{"compound": "α-phase Al2O3(0001) surface after hydroxylation, with an areal density of bridging OH of 15.3 nm⁻²", "system": "reaction O-AlMe2* + O3 → O-AlMe(CH2-OOOH)* (oxidant's insertion; following O-H* + AlMe3 → O-AlMe2* + CH4; the grafted Al is bonded to one O and one OH of the surface), cell cross-section 1.37 nm² parallel to the surface", "method": "transition-state theory on RPBE//r2SCAN+rVV10", "remark": "not checked against measurements; a higher saddle may lie on the way; one determinant describes ozone poorly", "log10 of the rate of crossing the barrier in s⁻¹ (from the gas at 1 Torr, per free site, 100 °C)": -5.1, "log10 of the rate of crossing the barrier in s⁻¹ (from the gas at 1 Torr, per free site, 200 °C)": -3.5, "log10 of the rate of crossing the barrier in s⁻¹ (from the gas at 1 Torr, per free site, 300 °C)": -2.5, "log10 of the rate of crossing the barrier in s⁻¹ (from the gas at 1 Torr, per free site, 400 °C)": -1.7}
{"compound": "amorphous SiO2 with 4.1 OH per nm²", "system": "reaction O-H* + HfCp(OMe)3 → O-Hf(C5H5)(OMe)2* + MeOH (HfCp(OMe)3 = (cyclopentadienyl)trimethoxohafnium), 1.45 nm² cell, gas at 10 Pa", "method": "transition-state theory on r2SCAN+rVV10", "remark": "this method missed its lab check on sticking probabilities; one patch of a glass that a learned potential made; the slab has a lower form", "log10 of the net rate per site in s⁻¹, ignoring competing reactions (150 °C)": 4.1, "log10 of the net rate per site in s⁻¹, ignoring competing reactions (250 °C)": 4.1, "log10 of the net rate per site in s⁻¹, ignoring competing reactions (350 °C)": 3.5, "log10 of the net rate per site in s⁻¹, ignoring competing reactions (450 °C)": 2.4}